DFT results

compound, case, functional, average in-plane Young's modulus of the sheet [N/m]
copper monochloride, nanosheet, DFT-PBEsol, 22.03
WSSe, nanosheet, DFT-PBE, 125.3